First-principles data

* 2H-SnS2 [P-3m1], sheet, 4 layers: PBE+D3(BJ) energy of cleavage 0.34 J m-2
* tetragonal Mg2 S1 Se1 [P4/mmm, no. 123]: r2SCAN+D3(BJ)-ATM highest Γ-point phonon frequency of the simulation cell 268.9 cm^-1, excess enthalpy over a mechanical mixture of Fm3̄m MgS and Fm3̄m MgSe 21.95 meV per atom
* hexagonal C2 Nb4 P1 S1 [P6̄m2, no. 187]: PET-OMAD-S (machine-learned potential) Hill shear modulus 111.2 GPa, VRH Young's modulus 282.0 GPa, elastic stiffness constant C11 325.4 GPa, elastic stiffness constant C12 117.1 GPa, elastic stiffness constant C13 156.3 GPa, elastic stiffness constant C33 318.7 GPa
* tetragonal As1 In2 Sb1 [P4̄m2, no. 115], neutral Sb-on-As antisite defect, calculated in a cell of 32 atoms: DFT (PBE) average nearest-neighbor outward relaxation at the defect site 0.127 angstrom, maximum host-atom displacement 0.140 angstrom
* tetragonal N3 Nb1 Ti2(001) surface [I4/mmm, no. 139], 12.8 Å thick: PET-OMAD-S (machine-learned potential) E_surf 1.32 J m-2
* 2H-germanium(101̄0) surface, 17.3-Å-thick slab passivated with hydrogen: DFT (PBE) E_vac − E_VBM 4.15 eV
* GeSi5 [Imm2]: PET-OMAD-S (machine-learned potential) volume per atom 20.4 Å³/atom
* hexagonal Mo1 Ru6 W1 [P6̄m2, no. 187]: DFT (PBEsol) cell parameter a 5.441 angstrom, unit-cell parameter c 4.316 angstrom